crystal & system & method & distance from the Au atom to its nearest neighbour, Se (charge +1) [Å] & displacement of the Au atom from the lattice site (charge +1) [Å] \\
\hline
2H-Se2W & point defect Au_W & r²SCAN+rVV10 & 2.47 & 0.55 \\